{"formula": "Al2SbAs", "sg": "P-4m2", "case": "Br on As's site, an ordered alloy", "xc": "r2SCAN+rVV10", "net atomic charge of Br from Bader analysis, defect charge state +2 [e]": -0.86, "net atomic charge of Br from Bader analysis, defect charge state +1 [e]": -0.92}
{"formula": "ordered Ga₀.₇₅Al₀.₂₅P", "sg": "P-43m", "case": "Br incorporated on the P sublattice (BrP), an ordered alloy", "xc": "DFT-r2SCAN", "net atomic charge of Br from Bader analysis, defect charge state +2 [e]": -0.66, "net atomic charge of Br from Bader analysis, defect charge state +1 [e]": -0.71, "net atomic charge of Br from Bader analysis, defect charge state 0 [e]": -0.74}